Al(CH₃)₃_ads + MoO₂I₂_ads → Al(CH₃)₃I_ads + MoO₂I_ads over Mo(110) by harmonic transition-state theory on RPBE//rev-vdW-DF2 (remark: an adsorbate has partly split; a pose with a barely broken bond is lower; a bond is so stretched that an adsorbate may be little more than its pieces; close to its periodic image, so may depend on the cell's size; only an estimate, as no saddle converged) => 300 °C reverse rate constant per site at unit coverages, log10(k/s⁻¹) 4.9